Calculated properties

According to EV93, CaTiGe2O7 [C2] (-0.5% biaxial strain in the (001) plane) has a calculated band gap of 3.34 eV.
At the BEEF-vdW level, Au2BrClI4 [Pm, No. 6] (with the lattice vectors of Cu2I4BrCl) shows a calculated band gap of 0.85 eV.
At the HSE level, B4CrMn [P6/mmm, No. 191] shows a density of states within about 0.4 eV of the Fermi level of 0.217 states/eV per atom, a spin polarisation near the Fermi level of 36.08 % and a largest spin moment on one atom of 3.481 μB.
At the r²SCAN level, C2CdHf3 [P63/mmc, No. 194] (+2.4% (11-20) biaxial strain) shows a volume of 16.4 Å³/atom.
According to r²SCAN, Cd2Y3 [P4/mmm, No. 123] (under 6 GPa) has a density of states within about 0.2 eV of the Fermi level of 1.030 states/eV per atom.
According to PBE+U, Co3Fe2RuO8 [Cm] has a volume of 11.0 Å³/atom.
According to GGA-PBEsol, Ni3Pd3Pt2 [R3m, No. 160] (under 12 GPa) has a lattice constant a of 2.649 Å, a lattice constant c of 50.29 Å, a density of 14.44 g/cm³, a mean distance to the nearest neighbour of 2.554 Å, a shortest distance from Pt to its first shell of neighbours of 2.548 Å and a longest distance from Pt to its first shell of neighbours of 2.757 Å.
According to PET-MAD-S 1.6 (machine-learned potential), Hg2InGa4 [C2/m] has a volume of 21.3 Å³/atom.
According to PET-OMat-S (machine-learned potential), NbRu2Al3 [P4/mmm] has a volume of 14.7 Å³/atom.
At the HSE level, Ag2BaC2O6 [P-3, No. 147] (with the lattice vectors of PbAg2C2O6) shows a calculated smallest direct gap of 4.889 eV.
According to vdW-DF3-opt1, CoCsH6Zn [P312, No. 149] (under 3 GPa) has a volume of 11.0 Å³/atom.
According to WC, Au2ZnSiS2Te2 [C2] (remark: doubtful: it includes the strain energy of another functional's geometry) has an energy of formation of -0.18 eV/atom.
According to GGA-PBEsol, Co2O7P2 [P21/c, No. 14] has a largest spin moment on one atom of 2.611 μB.
According to EAM (force field), Fe9Co2Pd [P4/mmm] has a bulk modulus of 181 GPa.
According to HSE, SeTe4Zn5 [I-4, No. 82] (with the lattice vectors of Zn5STe4) has a mean distance to the nearest neighbour of 2.546 Å and a mean distance from the Se site to its 4 nearest neighbours of 2.469 Å.
According to MACE-MPA-0 (machine-learned potential), Cs4HfO4 [C2/m, No. 12] has a volume of 27.8 Å³/atom.